Computed values

Formula  System  Theory  Remark  Result
a-InGaZnO (In:Ga:Zn = 3:1:2)  O atom (bonded to 1 In, 1 Ga and 1 Zn; 3.15 Å from the defect) at interstitial H (charge -1; as a hydroxyl; nearest metals Zn at 2.4 Å, Zn at 2.5 Å, Ga at 2.9 Å, Ga at 3.2 Å and In at 3.3 Å)  LAK on r2SCAN geometries  such values missed their lab check; a learned potential made the glass; it may ionize in a larger cell; metals trap two of the electrons, and in HSE06 such forms are almost never as stable as charge +1; includes a lasting rearrangement of the glass  NQCC C_Q for ¹⁷O 4.87 MHz
a-InGaZnO (In:Ga:Zn = 1:4:1)  O atom (bonded to 3 Ga; 2.73 Å from the defect) at an O vacancy (charge +2; the missing O was bonded to 2 Ga and 1 Zn; nearest metals Ga at 1.9 Å, Zn at 2.1 Å, Ga at 2.6 Å, Ga at 3.4 Å and Ga at 3.4 Å)  DFT (r2SCAN)  such values missed their lab check; a learned potential made the glass; includes a lasting rearrangement of the glass  NQCC C_Q for ¹⁷O 5.70 MHz; electric field gradient asymmetry parameter 0.46
amorphous In-Zn-O with In:Zn = 5:1  O atom (bonded to 3 In and 1 Zn; 3.66 Å from the defect) at interstitial H (charge +1; as a hydroxyl; nearest metals In at 2.6 Å, In at 2.7 Å, In at 2.8 Å, In at 2.9 Å and In at 3.0 Å)  DFT (r2SCAN)  such values missed their lab check; a learned potential made the glass  NQCC C_Q for ¹⁷O -2.03 MHz; electric field gradient asymmetry parameter 0.41
amorphous In-Ga-O with In:Ga = 1:5  O atom (bonded to 1 In and 2 Ga; 2.85 Å from the defect) at an O vacancy holding one H (charge -1; as H on metal; the missing O was bonded to 1 In and 2 Ga; nearest metals Ga at 1.4 Å, Ga at 1.6 Å, In at 2.4 Å, Ga at 2.9 Å and Ga at 3.4 Å)  HSE06 on r2SCAN geometries  such values missed their lab check; a learned potential made the glass; metals trap two of the electrons, and in HSE06 such forms are almost never as stable as charge +1  NQCC C_Q for ¹⁷O 6.07 MHz
a-InGaZnO (In:Ga:Zn = 1:3:6)  O atom (bonded to 2 Ga and 2 Zn; 3.91 Å from the defect) at an O vacancy (charge 0; the missing O was bonded to 2 Ga and 1 Zn; nearest metals Ga at 1.0 Å, Ga at 2.0 Å, Zn at 2.4 Å, Zn at 3.1 Å and Zn at 3.6 Å)  HSE06 on r2SCAN geometries  such values missed their lab check; a learned potential made the glass  NQCC C_Q for ¹⁷O 2.50 MHz
amorphous Ga2O3  O atom (bonded to 3 Ga; 2.17 Å from the defect) at interstitial H (charge +1; as a hydroxyl; nearest metals Ga at 2.4 Å, Ga at 2.5 Å, Ga at 3.0 Å, Ga at 3.1 Å and Ga at 3.2 Å)  LAK on r2SCAN geometries  such values missed their lab check; a learned potential made the glass; the sign means little, as η is near 1  NQCC C_Q for ¹⁷O -4.51 MHz
a-InGaZnO (In:Ga:Zn = 2:1:2)  O atom (bonded to 2 In and 2 Zn; to 1 In and 2 Zn without the defect; 3.49 Å from the defect) at an O vacancy holding one H (charge +1; as H on metal; the missing O was bonded to 1 Ga and 3 Zn; nearest metals Zn at 2.0 Å, Zn at 2.2 Å, Ga at 2.3 Å, Zn at 2.7 Å and Zn at 3.3 Å)  HSE06 on r2SCAN geometries  such values missed their lab check; a learned potential made the glass  NQCC C_Q for ¹⁷O 1.94 MHz
amorphous Ga-Zn-O with Ga:Zn = 5:1  O atom (bonded to 2 Ga and 1 Zn; 3.31 Å from the defect) at an O vacancy holding one H (charge +1; as H on metal; the missing O was bonded to 3 Ga; nearest metals Ga at 1.8 Å, Ga at 1.8 Å, Ga at 2.0 Å, Zn at 2.9 Å and Ga at 3.0 Å)  HSE06 on r2SCAN geometries  such values missed their lab check; a learned potential made the glass  NQCC C_Q for ¹⁷O 4.73 MHz
a-InGaZnO (In:Ga:Zn = 3:2:1)  O atom (bonded to 1 In, 1 Ga and 1 Zn at 1.87 to 2.09 Å), defect-free quenched configuration #6  r2SCAN with semicore states  such values missed their lab check; a learned potential made the glass  NQCC C_Q for ¹⁷O 6.15 MHz
amorphous In-Ga oxide (In:Ga = 1:1)  O atom (bonded to 2 In and 1 Ga at 1.86 to 2.27 Å), defect-free, quenched sample 5  LAK on r2SCAN geometries  such values missed their lab check; a learned potential made the glass  NQCC C_Q for ¹⁷O 4.64 MHz
amorphous In-Ga oxide (In:Ga = 1:2)  O atom (bonded to 1 In and 2 Ga; 3.27 Å from the defect) at interstitial H (charge -1; as H on metal; nearest metals Ga at 1.7 Å, In at 1.9 Å, Ga at 3.0 Å, Ga at 3.3 Å and In at 3.3 Å)  DFT (r2SCAN)  such values missed their lab check; a learned potential made the glass; usually not the lowest form at this charge  NQCC C_Q for ¹⁷O 5.01 MHz; electric field gradient asymmetry parameter 0.36
amorphous In-Zn-O with In:Zn = 1:2  O atom (bonded to 4 Zn; 3.13 Å from the defect) at an O vacancy (charge 0; the missing O was bonded to 1 In and 3 Zn; nearest metals Zn at 1.6 Å, In at 1.6 Å, Zn at 2.2 Å, Zn at 2.8 Å and In at 3.3 Å)  LAK on r2SCAN geometries  such values missed their lab check; a learned potential made the glass; it may ionize in a larger cell  NQCC C_Q for ¹⁷O -2.41 MHz
amorphous In-Zn-O with In:Zn = 1:5  O atom (bonded to 2 In and 2 Zn at 1.97 to 2.25 Å), defect-free quenched configuration #5  r2SCAN with semicore states  such values missed their lab check; a learned potential made the glass  NQCC C_Q for ¹⁷O 0.90 MHz
amorphous In-Zn-O with In:Zn = 1:1  O atom (bonded to 3 In and 1 Zn; 3.42 Å from the defect) at an O vacancy with one H 4.6 Å away (charge -1; as H on metal; the missing O was bonded to 3 In and 1 Zn; the metals nearest to the vacant site are In at 1.7 Å, In at 2.3 Å, In at 2.5 Å, In at 2.5 Å and Zn at 3.5 Å)  LAK on r2SCAN geometries  such values missed their lab check; a learned potential made the glass; it may ionize in a larger cell; metals trap two of the electrons, and in HSE06 such forms are almost never as stable as charge +1  NQCC C_Q for ¹⁷O -1.38 MHz
a-InGaZnO (In:Ga:Zn = 2:3:1)  O atom (bonded to 4 In; to 3 In without the defect; 3.36 Å from the defect) at an O vacancy (charge 0; the missing O was bonded to 2 In, 1 Ga and 1 Zn; nearest metals In at 1.9 Å, Ga at 2.2 Å, Zn at 2.4 Å, In at 2.8 Å and Ga at 3.5 Å)  HSE06 on r2SCAN geometries  such values missed their lab check; a learned potential made the glass  NQCC C_Q for ¹⁷O 2.40 MHz
amorphous Ga-Zn oxide (Ga:Zn = 1:5)  O atom (bonded to 4 Zn; 2.84 Å from the defect) at interstitial H (charge -1; as H on metal; nearest metals Zn at 1.6 Å, Zn at 1.7 Å, Zn at 2.7 Å, Zn at 2.9 Å and Zn at 3.0 Å)  HSE06 on r2SCAN geometries  such values missed their lab check; a learned potential made the glass; usually not the lowest form at this charge; includes a lasting rearrangement of the glass  NQCC C_Q for ¹⁷O 3.10 MHz
amorphous Ga-Zn-O with Ga:Zn = 1:2  O atom (bonded to 1 Ga and 2 Zn; 2.59 Å from the defect) at interstitial H (charge -1; as H on metal; nearest metals Ga at 1.7 Å, Zn at 1.7 Å, Ga at 2.6 Å, Zn at 2.9 Å and Zn at 3.3 Å)  HSE06 on r2SCAN geometries  such values missed their lab check; a learned potential made the glass; usually not the lowest form at this charge  NQCC C_Q for ¹⁷O 5.15 MHz
a-InGaZnO (In:Ga:Zn = 2:1:3)  O atom (bonded to 1 In and 3 Zn; 2.51 Å from the defect) at an O vacancy (charge 0; the missing O was bonded to 1 Ga and 2 Zn; nearest metals Ga at 1.4 Å, Zn at 1.5 Å, Zn at 2.1 Å, Zn at 3.1 Å and In at 3.5 Å)  DFT (r2SCAN)  such values missed their lab check; a learned potential made the glass  NQCC C_Q for ¹⁷O -2.30 MHz; electric field gradient asymmetry parameter 0.85
amorphous In-Ga-O with In:Ga = 3:1  O atom (bonded to 3 In; 2.75 Å from the defect) at an O vacancy (charge 0; the missing O was bonded to 3 In; nearest metals In at 1.6 Å, In at 2.2 Å, In at 2.6 Å, In at 2.8 Å and Ga at 3.0 Å)  DFT (r2SCAN)  such values missed their lab check; a learned potential made the glass  NQCC C_Q for ¹⁷O 5.34 MHz; electric field gradient asymmetry parameter 0.27
a-InGaZnO (In:Ga:Zn = 5:1:6)  O atom (bonded to 3 In and 1 Zn at 2.04 to 2.36 Å), defect-free quenched configuration #7  r2SCAN with semicore states  such values missed their lab check; a learned potential made the glass; the sign means little, as η is near 1  NQCC C_Q for ¹⁷O -2.56 MHz
amorphous Ga-Zn oxide (Ga:Zn = 2:1)  O atom (neighbours Ga at 1.84 Å (which has 4 O), Ga at 1.89 Å (3 O), Zn at 2.05 Å (4 O); 2.44 Å from the defect) at an O vacancy (charge 0; the missing O was bonded to 2 Ga and 1 Zn; nearest metals Ga at 1.4 Å, Ga at 1.7 Å, Zn at 2.1 Å, Ga at 3.5 Å and Ga at 3.8 Å)  DFT (r2SCAN)  such values missed their lab check; a learned potential made the glass  NQCC C_Q for ¹⁷O -5.84 MHz; electric field gradient asymmetry parameter 0.63
a-InGaZnO (In:Ga:Zn = 2:1:1)  O atom (bonded to 2 In, 1 Ga and 1 Zn; 3.30 Å from the defect) at two interstitial H from a split H2 (charge 0; as one H on metal and a hydroxyl; the metals nearest to either H are In at 1.7 Å, Zn at 2.5 Å, Ga at 2.6 Å, In at 2.6 Å and Ga at 3.0 Å)  HSE06 on r2SCAN geometries  such values missed their lab check; a learned potential made the glass; the structure isn't a minimum in HSE06  NQCC C_Q for ¹⁷O -1.09 MHz
amorphous In-Ga-O with In:Ga = 2:1  O atom (bonded to 2 In and 1 Ga; 2.72 Å from the defect) at an O vacancy with one H 2.8 Å away (charge -1; as H on metal; the missing O was bonded to 2 In and 2 Ga; the metals nearest to the vacant site are In at 1.8 Å, Ga at 1.9 Å, In at 2.2 Å, Ga at 2.5 Å and Ga at 3.6 Å)  HSE06 on r2SCAN geometries  such values missed their lab check; a learned potential made the glass; metals trap two of the electrons, and in HSE06 such forms are almost never as stable as charge +1; includes a lasting rearrangement of the glass  NQCC C_Q for ¹⁷O 3.93 MHz
amorphous In-Zn oxide (In:Zn = 2:1)  O atom (bonded to 3 In; 3.04 Å from the defect) at an O vacancy (charge 0; the missing O was bonded to 3 In; nearest metals In at 1.7 Å, In at 2.1 Å, In at 3.4 Å, In at 3.6 Å and In at 3.8 Å)  LAK on r2SCAN geometries  such values missed their lab check; a learned potential made the glass; it may ionize in a larger cell  NQCC C_Q for ¹⁷O 5.02 MHz
InGaZnO4 in the amorphous state  O atom (bonded to 2 In, 1 Ga and 1 Zn; 3.03 Å from the defect) at an O vacancy (charge +2; the missing O was bonded to 2 Ga and 1 Zn; nearest metals Zn at 2.1 Å, Ga at 2.4 Å, Zn at 2.9 Å, Ga at 2.9 Å and In at 3.1 Å)  LAK on r2SCAN geometries  such values missed their lab check; a learned potential made the glass  NQCC C_Q for ¹⁷O -2.55 MHz
a-InGaZnO (In:Ga:Zn = 4:1:1)  O atom (bonded to 2 In, 1 Ga and 1 Zn; 2.45 Å from the defect) at an O vacancy (charge +2; the missing O was bonded to 4 In; nearest metals In at 2.0 Å, In at 2.6 Å, In at 2.6 Å, In at 2.7 Å and In at 3.6 Å)  HSE06 on r2SCAN geometries  such values missed their lab check; a learned potential made the glass; includes a lasting rearrangement of the glass  NQCC C_Q for ¹⁷O 4.70 MHz
a-InGaZnO (In:Ga:Zn = 10:1:1)  O atom (bonded to 4 In at 2.12 to 2.27 Å), defect-free quenched configuration #5  LAK on r2SCAN geometries  such values missed their lab check; a learned potential made the glass; the sign means little, as η is near 1  NQCC C_Q for ¹⁷O 2.96 MHz
a-InGaZnO (In:Ga:Zn = 3:1:1)  O atom (bonded to 2 In, 1 Ga and 1 Zn; 2.76 Å from the defect) at interstitial H (charge -1; as H on metal; nearest metals Zn at 1.7 Å, In at 1.8 Å, Zn at 2.8 Å, Ga at 3.1 Å and In at 3.2 Å)  LAK on r2SCAN geometries  such values missed their lab check; a learned potential made the glass; usually not the lowest form at this charge  NQCC C_Q for ¹⁷O 2.32 MHz
amorphous Ga-Zn-O with Ga:Zn = 1:1  O atom (bonded to 3 Ga and 1 Zn; to 2 Ga and 1 Zn without the defect; 2.88 Å from the defect) at interstitial H (charge -1; as a hydroxyl; nearest metals Zn at 2.4 Å, Zn at 2.5 Å, Ga at 2.6 Å, Zn at 2.7 Å and Ga at 2.9 Å)  HSE06 on r2SCAN geometries  such values missed their lab check; a learned potential made the glass; metals trap two of the electrons; the sign means little, as η is near 1  NQCC C_Q for ¹⁷O -3.19 MHz
a-InGaZnO (In:Ga:Zn = 1:1:2)  O atom (bonded to 1 In and 2 Zn at 1.94 to 2.09 Å), defect-free quenched configuration #7  LAK on r2SCAN geometries  such values missed their lab check; a learned potential made the glass; the sign means little, as η is near 1  NQCC C_Q for ¹⁷O 4.04 MHz
amorphous In-Ga-Zn oxide (In:Ga:Zn = 1:1:4)  O atom (bonded to 2 In and 2 Zn; 2.98 Å from the defect) at an O vacancy holding two H (charge +2; as one H on metal and a hydroxyl; the missing O was bonded to 2 In and 2 Zn; nearest metals In at 1.9 Å, Zn at 2.1 Å, Zn at 2.2 Å, Ga at 3.1 Å and In at 3.2 Å)  DFT (r2SCAN)  such values missed their lab check; a learned potential made the glass  NQCC C_Q for ¹⁷O -3.64 MHz; electric field gradient asymmetry parameter 0.64
a-InGaZnO (In:Ga:Zn = 1:2:1)  O atom (bonded to 2 In, 1 Ga and 1 Zn at 1.92 to 2.54 Å), defect-free quenched configuration #7  r2SCAN with semicore states  such values missed their lab check; a learned potential made the glass  NQCC C_Q for ¹⁷O -2.64 MHz